Computed values

Compound & Space group & Method & Result & expt. \\
\hline
monoclinic Co2Mn2OS3 & C2 & r2SCAN & volume 17.1 Å³/atom & - \\
orthorhombic LiScBr4 & Pmc2_1 & r2SCAN+rVV10 & volume 26.5 Å³/atom & - \\
monoclinic Yb2LuO2(BO3) & P2/m & r2SCAN & largest atomic moment 0.13 μB; magnetisation 0.01 T; lead of parallel spins over the best other order 4 meV per magnetic atom & - \\
FeMoCl6 & P2 & r2SCAN+U+rVV10 & volume 22.3 Å³/atom & - \\
cubic lead(II) iodide & Pa-3 & HSE06 & calculated band gap 2.86 eV & PbI2 (P-3m1): band gap = 2.32 eV (298 K, direct) \\
Na2CrO4 & Fd-3m & HSE06 & calculated least direct gap 4.17 eV & - \\
tetragonal Li4UO5 & I4/m & PBEsol & formation energy -2.56 eV/atom & formation enthalpy = -2639.4 kJ/mol (298.15 K, solution calorimetry) \\
SrCO3 & P21/m & r2SCAN & shear modulus 29 GPa; Young's modulus 75 GPa & SrCO3 (strontianite (aragonite type), Pnma): shear modulus = 32 GPa (single crystal, 298 K, aggregate from single-crystal stiffnesses, Brillouin spectroscopy) \\
La2SiO4Se & P2/c & PBE & formation energy -3.01 eV/atom & - \\
monoclinic BaCu2ThSe4 & C2/m & r2SCAN+rVV10 & calculated least direct gap 1.19 eV & - \\
tetragonal NaAgI2 & I4_1/amd & r2SCAN & energy above competing phases 32 meV/atom & - \\
Hf5GaSn2 & I4/mcm & PBE & calculated band gap 0.00 eV & - \\
tetragonal Mn2MoO5 & I4_1/amd & r2SCAN+U & largest altermagnetic splitting 0.16 eV; mean altermagnetic splitting 0.041 eV; lead of the best altermagnetic order over the best other 2.9 meV per magnetic atom & - \\
BaLaO2Br & Cmmm & r2SCAN+D3 & volume 24.1 Å³/atom & - \\
trigonal RbNaZn2Sb2 & P-3m1 & r2SCAN & formation energy -0.47 eV/atom & - \\
monoclinic NH4Br3 & Cm & r2SCAN+rVV10 & volume 17.3 Å³/atom & - \\